Q: What does DFT (r2SCAN) give for AgPtTeO6 (space group C2/c) (at 600 K)?
A: The median heat-carrier speed in the least thermally conductive direction is 1.2 km/s and the τ_median of heat carriers along the axis of smallest κ is 8.5 ps.

Q: What does DFT (r2SCAN) give for Ta3Ge (space group P42/n) (at 600 K)?
A: The cubic force at classical thermal amplitudes (% of harmonic) is 16, the four-phonon share of heat-carrying phonon scattering in per cent is 5 and the off-diagonal contribution to lattice thermal conductivity in percent is 8.

Task: estimate the HSE06+SOC result for holes in MgZn2F6 (space group P-31m).
Answer: Seebeck coefficient S at T = 900 K and doping concentration 1e+18 cm⁻³ 873 μV K⁻¹, Seebeck coefficient S at T = 900 K and doping concentration 1e+19 cm⁻³ 675 μV K⁻¹, Seebeck coefficient S at T = 900 K and doping concentration 1e+20 cm⁻³ 477 μV K⁻¹ and Seebeck coefficient S at T = 900 K and doping concentration 1e+21 cm⁻³ 283 μV K⁻¹

Q: What does r2SCAN+SOC give for hole transport in NZP-type BaTi4(PO4)6 (remark: The holes are so heavy that they may hop rather than move in bands, which the calculation assumes)?
A: The Seebeck coefficient S at T = 600 K and doping concentration 1e+18 cm⁻³ is 826 μV K⁻¹, the Seebeck coefficient S at T = 600 K and doping concentration 1e+19 cm⁻³ is 628 μV K⁻¹, the Seebeck coefficient S at T = 600 K and doping concentration 1e+20 cm⁻³ is 429 μV K⁻¹ and the Seebeck coefficient S at T = 600 K and doping concentration 1e+21 cm⁻³ is 230 μV K⁻¹.

Q: What does DFT (r2SCAN) give for pyrite-type NiP2?
A: The vibrational contribution to the free energy at 50 K is 58 meV per atom, the vibrational contribution to the free energy at 100 K is 57 meV per atom, the vibrational contribution to the free energy at 200 K is 50 meV per atom, the vibrational contribution to the free energy at 298 K is 34 meV per atom, the vibrational contribution to the free energy at 600 K is -51 meV per atom and the vibrational contribution to the free energy at 1000 K is -222 meV per atom.

Q: What does DFT (r2SCAN) give for BaUO4 (space group Pbcm)?
A: The energy above hull (E_hull) is 0.0 meV per atom, the E_coh is 6.59 eV per atom, the density ρ is 7.49 g/cm3 and the ΔHf (incl. SOC) is -3.482 eV per atom.
In the lab, BaUO4 (Pbcm) shows a density of 7.56 g/cm³ (orthorhombic, 298 K) and a formation enthalpy of -1997.1 kJ/mol.

Q: What does DFT (r2SCAN) give for Ca3LaP3 (space group P213)?
A: The upper limit of the phonon spectrum is 328 cm-1, the highest Γ-point LO phonon wavenumber is 328 cm-1, the phonon band center is 180 cm-1, the Debye temperature from the mean lattice vibrational frequency is 346 K, the largest phonon band gap is 9 cm-1 and the zero-point energy (ZPE) is 33.5 meV per atom.

Q: What does DFT (r2SCAN) give for K3NaP2O6F2 (space group P-3m1) (remark: without LO-TO splitting)?
A: The top zone-centre optical mode is 1163 cm-1.